Computed values

crystal & space group & case & functional & result \\
\hline
LuSbI6 & C2, monoclinic & - & rVV10 & lowest optical phonon at the zone centre (negative if imaginary) 35.50 cm⁻¹ \\
MgCd2Se3 & Cmc21 & - & PET-OMAD-S (machine-learned potential) & volume 27.5 Å³/atom \\
ScMn2Si2 & I4/mmm, tetragonal & in the ErMn2Si2 lattice & PBEsol+SOC & net moment 0.70 μB/atom \\
Sc2GeO5 & Cmc21, orthorhombic & - & HSE06 & energy of formation -2.91 eV/atom \\
Ca2PtPd & P4/mmm & - & HSE06 & elastic constant C13 49.07 GPa; elastic constant C33 77.31 GPa; elastic constant C44 26.96 GPa; Poisson's ratio (Hill average) 0.319; longitudinal speed of sound in a polycrystal 3.665 km/s; transverse speed of sound in a polycrystal 1.888 km/s \\
N3Cl & Cmc21, orthorhombic & 8 GPa & GW (G₀W₀@PBE) & calculated band gap 4.44 eV \\
Sc3PtZn3Si2 & P-62m & - & PBEsol & bulk modulus 116 GPa \\
ZnCoB & P4/nmm, tetragonal & - & HSE06 & density of states within about 0.2 eV of the Fermi level 0.149 states/eV per atom \\
InSe & I4/mmm, tetragonal & - & MACE-MPA-0 (machine-learned potential) & volume 33.2 Å³/atom \\
K2SbBr5 & C2, monoclinic & - & HSE06 & calculated smallest direct gap 2.542 eV \\
Sn3Ge2 & R3m & - & r²SCAN & lattice constant a 4.409 Å; lattice constant c 53.73 Å; density 5.522 g/cm³; mean distance to the nearest neighbour 2.636 Å; mean distance from Ge to its 4 nearest neighbours 2.650 Å \\
Rh2Cd3In & Fmmm, orthorhombic & - & MACE-MPA-0 (machine-learned potential) & shear modulus (Hill average) 38.84 GPa; Young's modulus (Hill average) 99.20 GPa; highest zone-centre vibration of the computed cell 206.0 cm⁻¹; energy of mixing from RhIn2 and RhCd2 in the I4/mcm structure -27.16 meV/atom; Poisson's ratio (Hill average) 0.277; longitudinal speed of sound in a polycrystal 3.885 km/s \\
Sn3TaSe6Te2 & P2/m, monoclinic & - & MS-B86bl & density of states within about 0.4 eV of the Fermi level 0.226 states/eV per atom \\
HfNiCuIn & F-43m & - & mBEEF & energy of formation -0.38 eV/atom \\
MgZn3S2Te2 & C2 & +1.6% uniaxial strain along [100] & HSE06 & lattice constant a 13.18 Å; lattice constant b 5.801 Å; lattice constant c 5.859 Å; density 4.464 g/cm³; mean distance to the nearest neighbour 2.458 Å; shortest distance from Te to its first shell of neighbours 2.637 Å \\
Ba2CuS3 & Immm, orthorhombic & - & HSE06 & elastic Debye temperature 269.5 K \\